Crystal & Symmetry & System & Theory & Remark & Result \\
\hline
PH2 adsorbed on Si-terminated IrSi(011) (axes b < a < c) & - & - & optB88-vdW//rev-vdW-DF2 & the same calculation in rev-vdW-DF2 missed its lab check & formation energy w.r.t. PH$_{3}$(g) + H$_{2}$(g) -1.41 eV \\
the aqueous cleavage of the Si-Si bond of Si(SiH3)(OH)2-SiH3 (a cluster model of silicon) by HF & - & 3 further explicit waters, etchant at 1 mol/L, associative path & r2SCAN-D4/SMD//B3LYP-D4 & this method missed its lab check; the change with temperature is unreliable & log10 of the pseudo-first-order Eyring rate constant per bond in s⁻¹ at 80 °C and 1 mol/L etchant 1.0 \\
GaInO$_{4}$Zn & P2/m, no. 10 & platinum-for-gallium substitution, Ga and Zn ordered in rows, charge -1, atom: O with 1 Ga at 1.81 Å, 2 Zn at 1.98 to 2.23 Å and 1 Pt at 2.03 Å, 2.0 Å from the defect & r2SCAN ΔSCF & such values missed their lab check & O 1s core-level shift relative to the same site in the perfect crystal -0.62 eV; O 1s binding energy minus its site-averaged value in the defect-free lattice -0.35 eV; initial-state contribution to the O 1s core-level shift relative to the same site in the perfect crystal -0.41 eV; screening contribution to the O 1s binding-energy shift with respect to the corresponding site in the pristine crystal -0.21 eV \\
protolytic ligand substitution of MoCl$_{4}$(g) with CH$_{3}$CH(CH$_{3}$)OH(g) that produces Mo(CH$_{3}$CH(CH$_{3}$)O)Cl$_{3}$(g) and releases HCl(g) & - & - & transition-state theory with Eckart tunneling on PBE0-D3(BJ)//ωB97X-D3(BJ) & the same calculation in ωB97M-V missed its lab check on rates; overstated, as the saddle lies below the reactants & log10 k at 100 °C (high-pressure limit, k in cm³ molecule⁻¹ s⁻¹) -13.3; log10 k at 200 °C (high-pressure limit, k in cm³ molecule⁻¹ s⁻¹) -13.6; log10 k at 300 °C (high-pressure limit, k in cm³ molecule⁻¹ s⁻¹) -13.8; log10 k at 400 °C (high-pressure limit, k in cm³ molecule⁻¹ s⁻¹) -13.8 \\